Computed values

KIrS2 [P-3m1] / TM / computed electronic band gap: 1.3 eV
cubic BaFeO3 [Pm-3m], +2.4% uniaxial strain along [001] / LDA / computed electronic band gap: 0.0 eV